{"formula": "α-quartz SiO2", "sg": "P3221", "case": "B on Si's site next to interstitial Na, charge 0, C1 symmetry, local vibrational mode: the 2nd highest of 3, in a phonon gap", "xc": "HSE06 at r²SCAN's lattice", "remark": "its lab check passed, but had no case like this", "harmonic wavenumber [cm-1]": 973}
{"formula": "amorphous HfO2 with 6.7 OH per nm², carrying the product of MoOCl4 → MoOCl3* + Cl*", "case": "reaction MoOCl3* + H2 → MoHOCl2* + HCl, 1.19 nm² cell, gas at 10 Pa", "xc": "transition-state theory on ωB97M-V//r²SCAN+rVV10", "remark": "not checked against measurements; a lower path may exist; one patch of a glass that a learned potential made; other bonds change too; the precursor's own reaction is doubtful; the reference surface relaxed to a lower form", "log10 of the reverse rate constant in s⁻¹ (250 °C)": 4.2}
{"formula": "InGaZnO4 (IGZO)", "sg": "#10", "case": "V_O–V_O, with its cations ordered, on the O site with 1 Ga + 3 In neighbours at a mean 2.15 Å and the O site with 1 Ga + 3 In neighbours at a mean 2.15 Å, net spin 1 μB at charge +3 and 0 μB at charge +2", "xc": "r²SCAN + one-dimensional multiphonon theory with HSE06 coupling", "remark": "one charge is never the lowest (negative U); other routes probably dominate; the repulsion is overstated; depends on where the coupling is taken; such values missed their lab check badly, and real capture can be far faster", "direct multiphonon capture cross-section at 300 K (hole capture at charge +2) [cm²]": 5.8e-23}
{"formula": "fluorinated bixbyite In2O3(111), with 3.4 F per nm²", "case": "reaction In* + F* + HBr(g) → InBr* + HF(g) at a top In atom (originally bonded to 3 O and 3 F), 1.78 nm² cell", "xc": "HSE06-D3(BJ)//r²SCAN+rVV10", "remark": "not checked against measurements", "reaction energy of the ligand's uptake [eV]": -0.82}
{"formula": "Mo", "sg": "Im-3m", "case": "B trapped at a vacancy, B next to 13 Mo", "xc": "PBEsol on rescaled r²SCAN geometries", "remark": "not checked against measurements", "binding energy of interstitial B to the vacancy (positive if they attract, without zero-point energy) [eV]": 2.74, "binding energy of interstitial B to the vacancy (positive if they attract, with zero-point energy from r2SCAN) [eV]": 2.83}
{"formula": "amorphous Al2O3 with 7.2 OH per nm²", "case": "reaction [C2F3O2]* + MoO2Cl2 → Cl* + [C2F3O2]MoO2Cl* at a full inhibitor layer of CF3COOH (bound by CF3COOH + OH* → C2O2F3* + H2O; 3.6 per nm²), less one molecule per cell,, 1.11 nm² cell, gas at 10 Pa", "xc": "transition-state theory on ωB97M-V//r²SCAN+rVV10", "remark": "not checked against measurements; in the adsorbed product the ligand only bridges to the surface; one patch of a glass that a learned potential made; the product can fall back, so it assumes a further step that takes 1 s; the slab has a lower form; with estimated vibrations", "log10 of the net rate per site in s⁻¹, ignoring competing reactions (250 °C)": -16.0, "log10 of the net rate per site in s⁻¹, ignoring competing reactions (400 °C)": -15.7, "log10 of the net rate per site in s⁻¹, ignoring competing reactions (550 °C)": -15.5}
{"formula": "Rh (rhodium)", "sg": "#225", "case": "C atoms randomly occupying interstitial sites, 5.8 per 100 lattice sites", "xc": "r²SCAN on PBEsol geometries", "rough share of the projected density of states at the Fermi level (on Rh) [%]": 100, "rough share of the projected density of states at the Fermi level (on C) [%]": 0.0}
{"formula": "CuAl2 (copper dialuminide)", "sg": "#140", "case": "P_i center", "xc": "PBEsol + defect scattering theory", "remark": "not checked against measurements", "residual resistivity in the dilute limit (averaged over directions) [μΩ cm per at.%]": 9.23}
{"formula": "W(110) (clean surface)", "case": "reaction MoCl5 → MoCl4* + Cl* at a full inhibitor layer of C6H6 (bound by C6H6 → C6H5* + ½ H2; 2.7 per nm²), less one molecule per cell,, 1.48 nm² cell", "xc": "optB88-vdW//r²SCAN+rVV10", "remark": "not checked against measurements", "reaction energy (from the separated reactants to the adsorbed products) [eV]": -5.44}
{"formula": "reaction Mo((CH3)3CN)* → Mo(CH3C(CH2)(CH3)N)* + H* on Si-terminated tetragonal MoSi2(112)", "xc": "optB88-vdW//rev-vdW-DF2", "remark": "this method puts whole depositions too far uphill", "reaction energy (each species adsorbed separately) [eV]": -0.12}
{"formula": "ScN (scandium nitride)", "sg": "#225", "case": "glide on (001) with slip vector 1/2[110], between atomic planes 2.25 Å apart", "xc": "HSE06 on r²SCAN geometries", "remark": "not checked against measurements", "unstable stacking fault energy (relaxed only along the normal) [mJ/m²]": 2559}
{"formula": "gas-phase dissociative electron attachment e⁻ + InMe2(OiPr) → InMe(OiPr) + CH3⁻", "xc": "PBE0-D3(BJ)//ωB97X-D3(BJ)", "remark": "not checked against measurements", "thermochemical threshold energy at 0 K [eV]": 2.59}